DFT results

ordered Hf0.5Ti0.5Fe2 (space group F-43m) by HSE (remark: doubtful) => net magnetic moment μ 1.3 μB per atom
Co3CaB (space group Pm-3m) by GGA-PBEsol => volume per atom 12 Å3/atom
BiHgOSe (space group C2) by MACE-MPA-0 (machine-learned potential) (remark: doubtful) => volume per atom 25 Å3/atom
NiPtPdSi3 (space group R3m) by optB88-vdW (remark: doubtful: it includes the strain energy of another functional's geometry) => E_f -0.3 eV atom⁻¹
CaMg2I6 (space group C2/m) by r²SCAN+D3(BJ) => hole effective mass (harmonic mean over directions) 0.691 m_e
InGaS2 (space group P21/m), +2.4% biaxial strain in the (010) plane by HSE => longest center-to-vertex distance in the Ga coordination polyhedron 2.370 Å, out-of-plane strain normal to (010) -0.179 %
lanthanum aluminium oxide (space group Imma), on the lattice of YAlO3 by rev-vdW-DF2 => calculated bandgap 3.6 eV [expt.: unstrained LaAlO3 (amorphous): band gap 5.6 eV]
GeSnC3 (space group R-3m) by rVV10 => calculated bandgap 0.0 eV
Ti2CN (space group Pmmn) by HISS => electronic density of states near the Fermi level (within about 0.2 eV) 0.214 states/eV per atom
W2TaB6 (space group R-3m), -1.5% uniaxial strain along [11-20] by GGA-PBEsol => lowest optical phonon frequency at Γ (imaginary shown as negative) 107.3 1/cm
CdNa2OTe (space group P4/mmm) by GW (G0W0@r²SCAN) (remark: doubtful) => calculated smallest valence-to-conduction band gap at the same k-point 0.795 eV, median ħω of optical transitions 4.979 eV
L10 PtV, -1% biaxial strain in the (001) plane by PET-OMat-S (machine-learned potential) => strain energy per atom 4.015 meV/atom, average in-plane stress (σ_xx + σ_yy)/2 (tensile > 0) -4.639 GPa
AlMoB4 (space group P6/mmm), -2.4% uniaxial strain along [1-100], other dimensions held by GGA-PBEsol => lowest optical phonon frequency at Γ (imaginary shown as negative) 142.1 1/cm
ordered GaP0.8As0.2 (space group I-4m2) by HSE => calculated smallest valence-to-conduction band gap at the same k-point 2.194 eV [expt.: GaP0.8As0.2 (alloy, F-43m): smallest direct gap 2.44 eV (polycrystal, 1e+17 carriers per cm³, 300 K, electroreflectance)]
SnVS3Te (space group P3m1) by HSE06+D3(BJ) => calculated bandgap 0.0 eV
GaV4Ge (space group P4/mmm) by GGA-PBEsol => calculated bandgap 0.0 eV
Zr5GeTa2C2 (space group I4/mmm) by HISS => calculated bandgap 0.0 eV
AgPrO (space group P4/nmm) by MACE-MPA-0 (machine-learned potential) => elastic stiffness c44 17.75 GPa, polycrystalline Poisson's ratio ν (Hill average) 0.311, polycrystalline P-wave velocity 3.809 km s⁻¹, transverse elastic wave velocity in the polycrystal 1.995 km s⁻¹, Debye characteristic temperature from elastic data 241.0 K
AuCa2As (space group Fm-3m) by MACE-MPA-0 (machine-learned potential) => lowest optical phonon frequency at Γ (imaginary shown as negative) 77.84 1/cm
GeSiC (space group P-3m1) by MS1 => E_f 0.5 eV atom⁻¹
BaMgAu2In2 (space group P-3m1) by r²SCAN => calculated density 8.366 g cm⁻³, average nearest-neighbor distance ⟨d_NN⟩ 2.949 Å, a 4.736 Å, c-axis lattice parameter 8.022 Å, average distance from the Ba site to its 14 nearest neighbors 3.771 Å
Hf5Se (space group C2/m), on the lattice of Hf5Te by r²SCAN => calculated bandgap 0.0 eV
ordered WS0.75Se1.25 (space group P3m1), +1.2% biaxial strain in the (0001) plane by HSE06+D3(BJ) => calculated smallest valence-to-conduction band gap at the same k-point 0.958 eV
In2ScYN4 (space group P4/mmm), +1.2% biaxial strain in the (001) plane by HSE => volume per atom 13 Å3/atom